Calculated properties

| Crystal | Space group | System | Method | Remark | Result | experiment |
|---|---|---|---|---|---|---|
| TaWS4 | P-6m2 | - | r²SCAN+rVV10 | - | DOS near E<sub>F</sub> (about ±0.2 eV) 0.375 states/eV per atom | - |
| AlInTi<sub>4</sub>C<sub>2</sub> | P-6m2 | - | DFT (PBEsol) | - | DOS near E<sub>F</sub> (about ±0.2 eV) 0.319 states/eV per atom | - |
| ZrSiH3 | Cmcm | - | PW91 | - | DOS near E<sub>F</sub> (about ±0.2 eV) 0.165 states/eV per atom | - |
| Ni<sub>6</sub>PtFe | P4/mmm | - | DFT-LDA | - | DOS near E<sub>F</sub> (about ±0.2 eV) 1.324 states/eV per atom; near-E<sub>F</sub> spin polarization -54.24 %; maximum site-projected spin moment 2.717 Bohr magnetons | - |
| NiCoGeSi | Pmc2<sub>1</sub> | uniaxial strain ∥ [001]: -3% | DFT (PBEsol) | - | DOS near E<sub>F</sub> (about ±0.2 eV) 0.306 states/eV per atom; energy relative to the unstrained structure 3.288 meV atom⁻¹; uniaxial normal stress (compression negative) -3.209 GPa | - |
| L12 Sn<sub>3</sub>La | - | - | WC | doubtful | DOS near E<sub>F</sub> (about ±0.2 eV) 0.589 states/eV per atom | - |
| NiAs-type MnTe | - | +2.4% biaxial strain parallel to (0001) | DFT-LDA | - | DOS near E<sub>F</sub> (about ±0.2 eV) 0.759 states/eV per atom; average v<sub>F</sub> 2.573 10⁵ m/s; maximum site-projected spin moment 2.771 Bohr magnetons; energy relative to the unstrained structure 5.286 meV atom⁻¹; average in-plane stress (tensile positive) 1.993 GPa | unstrained MnTe (NiAs type, P63/mmc): ordered moment = 5 μB (for Mn) |
| MoAlGeN | P-6m2 | pressurized to 1.5 GPa | DFT (PBEsol) | - | DOS near E<sub>F</sub> (about ±0.2 eV) 0.508 states/eV per atom | - |
| Sn<sub>8</sub>CuSb | C222 | - | DFT-LDA | doubtful | DOS near E<sub>F</sub> (about ±0.2 eV) 0.553 states/eV per atom | - |
| GaTiSb | Fdd2 | +1.6% biaxial strain parallel to (010) | DFT (PBEsol) | - | DOS near E<sub>F</sub> (about ±0.2 eV) 0.378 states/eV per atom; energy relative to the unstrained structure 4.565 meV atom⁻¹; average in-plane stress (tensile positive) 3.036 GPa | - |
| CoCrI<sub>4</sub> | Cmmm | pressurized to 2 GPa | DFT (PBEsol) | - | DOS near E<sub>F</sub> (about ±0.2 eV) 0.741 states/eV per atom; near-E<sub>F</sub> spin polarization 87.01 %; maximum site-projected spin moment 3.063 Bohr magnetons | - |
| Ni<sub>3</sub>PdCo<sub>3</sub> | R3 | - | revPBE | - | DOS near E<sub>F</sub> (about ±0.2 eV) 1.138 states/eV per atom; near-E<sub>F</sub> spin polarization -75.03 %; maximum site-projected spin moment 1.793 Bohr magnetons | - |
| CaNiH3 | Pm-3m | - | DFT (PBE) | - | DOS near E<sub>F</sub> (about ±0.2 eV) 0.173 states/eV per atom | - |
| AgCeSb<sub>2</sub> | P4/nmm | - | DFT (PBEsol) | doubtful | DOS near E<sub>F</sub> (about ±0.2 eV) 1.347 states/eV per atom; near-E<sub>F</sub> spin polarization 78.03 % | - |
| Cd<sub>2</sub>SeTe | Pmmn | - | r²SCAN+rVV10 | - | DOS near E<sub>F</sub> (about ±0.2 eV) 0.218 states/eV per atom | - |
| PdGe | P2<sub>1</sub>3 | - | DFT (PBE) | - | DOS near E<sub>F</sub> (about ±0.2 eV) 0.308 states/eV per atom | - |